Computed values

Formula & Case & Theory & Remark & Arrhenius activation energy of desorption of the gaseous product (250 °C) [eV] & Log10 of the rate constant of desorption of the gaseous product in s⁻¹ (250 °C) \\
\hline
non-crystalline HfO$_{2}$ with an areal fluorine density of 6.7 atoms nm⁻² & reaction F* + Hf(MeCp)2Me(OMe) → OMe* + Hf(MeCp)2MeF (Hf(MeCp)2Me(OMe) = methoxo(methyl)bis(methylcyclopentadienyl)hafnium), 1.19 nm² supercell, gas pressure 10 Pa & transition-state theory on optB88-vdW//r2SCAN+rVV10 & not checked against measurements; one patch of a glass that a learned potential made; the slab has a lower form & 1.15 & 8.2 \\